First-principles data

* K₂EuGeSe₅ (space group No. 14): r2SCAN+rVV10 net magnetization 0.78 Bohr magnetons per atom